Simulation summary

MgAu6In [#187], neutral indium interstitial, supercell of 24 atoms by DFT-HSE06 => density of electronic states g(E) within roughly 0.4 eV on either side of the Fermi level 0.209 states/eV per atom
PdCuTe4 [P2/m], neutral H interstitial, 24-atom cell by DFT-r2SCAN => density of electronic states g(E) within roughly 0.4 eV on either side of the Fermi level 0.490 states/eV per atom
Sc3Ni8In [R3m] by SG4 => density of electronic states g(E) within roughly 0.4 eV on either side of the Fermi level 0.842 states/eV per atom
CaNi4AsP2 [#123], neutral phosphorus on the arsenic site, supercell of 32 atoms by DFT-PBEsol => density of electronic states g(E) within roughly 0.4 eV on either side of the Fermi level 0.634 states/eV per atom
Co3Si [#194], indium replacing cobalt, sublattice concentration 1/18 by vdW-DF-cx => density of electronic states g(E) within roughly 0.4 eV on either side of the Fermi level 1.347 states/eV per atom
Sr2Cu3ZnSn4 [C222] by DFT-PBEsol => density of electronic states g(E) within roughly 0.4 eV on either side of the Fermi level 0.348 states/eV per atom
YRh3B2 [#191], sulfur replacing boron, sublattice concentration 1/12 by DFT-r2SCAN => density of electronic states g(E) within roughly 0.4 eV on either side of the Fermi level 0.334 states/eV per atom
Ti2Rh9Cu [#123], neutral hydrogen in an interstitial position, supercell of 48 atoms by DFT-PBEsol => density of electronic states g(E) within roughly 0.4 eV on either side of the Fermi level 0.914 states/eV per atom
Ta4CrMo5C4N6 [#156], dopants close together by DFT-r2SCAN => density of electronic states g(E) within roughly 0.4 eV on either side of the Fermi level 0.183 states/eV per atom, spin polarisation of the electronic states near the Fermi level 19.44 %, total spin magnetic moment of the cell 2.316 Bohr magnetons, maximum site-projected spin moment 2.152 Bohr magnetons
Ta6VC7 [#166] by AM05 => density of electronic states g(E) within roughly 0.4 eV on either side of the Fermi level 0.357 states/eV per atom
pyrochlore Mn2Sb2O7, neutral vacancy on the manganese sublattice, supercell of 44 atoms by DFT-r2SCAN (remark: not the ground state) => density of electronic states g(E) within roughly 0.4 eV on either side of the Fermi level 0.120 states/eV per atom, spin polarisation of the electronic states near the Fermi level 99.60 %, total spin magnetic moment of the cell 33 Bohr magnetons, maximum site-projected spin moment 4.616 Bohr magnetons
ordered Hf0.5Zr0.5Ge [#26] by DFT-r2SCAN => density of electronic states g(E) within roughly 0.4 eV on either side of the Fermi level 0.281 states/eV per atom